compound	symmetry	case	theory	N(E) within ~0.4 eV of EF [states/eV per atom]	strain energy [meV/atom]	direction-averaged in-plane stress σip (positive for tension) [GPa]
V₂Al₅	P4/mbm	-0.5% (001) biaxial strain	PBEsol	0.583	0.628	-1.487